First-principles data

Formula; Case; Method; Remark; Cl 2p3/2 CLS (ref. Cl bonded to Nb in NbCl5 gas, heavy-neighbour distance 2.27 Å) [eV]
H–Si(100)(2×1) with one Si–H bond per dimer atom; "Cl atom (bonded to Nb; Cl-Nb 2.33 Å; one of 4 alike) of intact adsorbed NbCl5, 0.85 nm⁻² coverage"; PBEsol ΔSCF on r2SCAN+rVV10 geometries; "not checked against measurements; less sure, as electrons probably drifted into a level that the hole pulls down"; -2.42